Simulation summary

formula & case & functional & result \\
\hline
Y-doped monoclinic Hf₀.₅Zr₀.₅O₂ (P21/c) with Y on 6.25% of cation sites and charge-compensating vacancies on 1.56% of O sites & clamped to the polar phase's (111) plane at +2% biaxial strain, in its own lowest orientation, one quasi-random Hf15Zr15Y2O63 cell & r2SCAN+rVV10 & mean Born effective charge of Y 3.93 e; mean Born effective charge of Hf 5.15 e; mean Born effective charge of Zr 5.24 e; mean Born effective charge of O -2.60 e \\
polar orthorhombic (Pca21) HfO2 with Y on 6.25% of the cation sites, compensating vacancies on 1.56% of the O sites and uncompensated vacancies on 1.56% of the O sites & stress-free, one quasi-random Hf30Y2O62 cell & r2SCAN+rVV10 & mean Born effective charge of Y 4.03 e; mean Born effective charge of Hf 5.12 e; mean Born effective charge of O -2.61 e \\